Simulation summary

crystal & space group & method & remark & formation enthalpy [eV atom⁻¹] \\
\hline
orthorhombic W$_{3}$Zn$_{2}$CdAl$_{6}$ & Fmmm & PET-OMat-S (machine-learned potential) & - & 0.0 \\
ZnSc2O & R3m & RPA@r²SCAN & doubtful: it includes the strain energy of another functional's geometry & -1.6 \\
tetragonal ZrGaSe & P4/nmm & PBEsol & - & -1.0 \\
Ti3S2Se2Te2 & P3m1 & rev-vdW-DF2 & - & -1.2 \\
tetragonal PdAuIn$_{4}$ & P4/mmm & WC & - & -0.3 \\
trigonal TiMo$_{3}$CN$_{3}$ & P3m1 & r2SCAN & - & -0.7 \\
MoW2N3 & Cm & PBEsol & - & -0.4 \\
tetragonal In$_{7}$PSb$_{6}$ & I-4m2 & PBEsol & - & -0.1 \\